{"formula": "2H-aluminum nitride", "case": "N-site Se", "xc": "DD-RSH-CAM", "remark": "this charge state isn't settled", "nearest-neighbour Se–Al distance, charge state -1 [angstrom]": 2.28, "magnitude of the Se displacement from its lattice site for defect charge -1 [angstrom]": 0.13}